{"compound": "gas-phase ion-pair formation e⁻ + AsH2(SiMe3) → AsH2⁻ + SiMe3⁺ + e⁻", "method": "B2GP-PLYP-D3(BJ)//ωB97X-D3(BJ)", "remark": "not checked against measurements", "thermochemical threshold at 0 K [eV]": 7.98}
{"compound": "aqueous cleavage of the Si-Si bond of SiH-Si under the dimer of a nine-atom cage cut from Si(100) and capped with H (a cluster model of silicon) by HF", "system": "1 M etchant, +3 explicit H2O, direct reaction, no adduct formed", "method": "ωB97M-V/C-PCM//B3LYP-D4", "remark": "this method missed its lab check; the change with temperature is unreliable; rough, as its top isn't a saddle", "log10 of the Eyring rate constant per bond (s⁻¹) at 80 °C and 1 M etchant": -7.8}
{"compound": "otherwise H-covered Si(110)", "system": "band of the twist of SiH2 bonded to C and Si (mixed with the rock of CH3 bonded to Si; bend of SiH bonded to three Si; one mode per cell) at the reacting site after the step SiH3CH3(g) → SiH2CH3* + H* (at two bonded surface atoms (bare Si and bare Si)), 1.3 nm² cell", "method": "DFT (PBEsol)", "remark": "not checked against measurements; the product may have lower forms", "integrated IR absorption intensity per cell, polarised along the surface normal [km/mol]": 0.0}
{"compound": "gas-phase reaction Mo(PhEt)(CO)3 → Mo(PhEt)(CO)2 + CO", "system": "PhEt: ethylbenzene", "method": "ωB97M(2)//PBE0-D3(BJ)", "remark": "this method missed its lab check", "BDE at 298 K [kJ mol⁻¹]": 217.5}
{"compound": "substitutional tin on an tantalum site in a-Ta50C25N25", "system": "site-averaged", "method": "PBEsol on r2SCAN geometries", "remark": "not checked against measurements; a learned potential made the glass; only 1 site gave a value; sites were chosen for an easy hop of the host's atom", "binding energy to a neighboring Ta vacancy (positive = attractive) [eV]": 0.09, "barrier to jump into a neighbouring Ta vacancy [eV]": 0.05, "vacancy-hop activation energy relative to Ta self-diffusion (migration barrier difference minus binding energy) [eV]": -0.86}
{"compound": "an isolated pair of neutral N and Mo atoms", "system": "lowest electronic state found, spin-unrestricted", "method": "scalar-relativistic ωB97M-V", "remark": "unlike r2SCAN's", "net number of unpaired electrons at 0.9 Å": 1}
{"compound": "3C-SiC (F-43m) with Ga on 1.56% of the Si sites (7.6×10²⁰ cm⁻³)", "system": "periodic array of neutral dopants, at the undoped r2SCAN lattice, no spin-orbit coupling", "method": "r2SCAN meta-GGA", "remark": "the same calculation in HSE06 missed its lab check", "optical m* for p-type carriers [m_0]": 0.781, "intraband plasma frequency [eV]": 1.16}
{"compound": "vapor-phase conversion of Pt(CH2CHCH2)2 into PtH(CH2CHCH2)2I via HI oxidative addition", "method": "transition-state theory with Eckart tunneling on PW6B95-D3(BJ)//ωB97X-D3(BJ)", "remark": "the same calculation in ωB97M-V missed its lab check on rates; may be far slower at low pressure", "log₁₀ of the rate coefficient in cm³ molecule⁻¹ s⁻¹ at 100 °C in the high-pressure limit": -17.2, "log₁₀ of the rate coefficient in cm³ molecule⁻¹ s⁻¹ at 200 °C in the high-pressure limit": -16.4, "log₁₀ of the rate coefficient in cm³ molecule⁻¹ s⁻¹ at 300 °C in the high-pressure limit": -15.8, "log₁₀ of the rate coefficient in cm³ molecule⁻¹ s⁻¹ at 400 °C in the high-pressure limit": -15.4}